{"formula": "Te2I", "sg": "#47", "xc": "optB86b-vdW", "formation energy [eV/atom]": 0.04}
{"formula": "NaAu3Ga5", "sg": "C2", "xc": "r²SCAN", "density [g/cm³]": 8.27, "cohesive energy [eV/atom]": 3.01, "states at Fermi level [per eV per atom]": 0.249}